Simulation summary

Compound & Case & Method & Remark & Fermi contact term for ⁶⁹Ga [MHz] & Axial hyperfine coupling constant b of ⁶⁹Ga (with A∥ = a + 2b) [MHz] \\
\hline
GaN & substitutional germanium impurity at the gallium site next to a substitutional manganese impurity at the gallium site, charge 0, spin 5/2, about C1 symmetry, nucleus: Ga with 4 N at 1.91 to 1.96 Å, 3.17 Å from the atom with the most spin & PBEsol on HSE06 geometries & the isotropic part lacks core polarization & 12.1 & 0.65 \\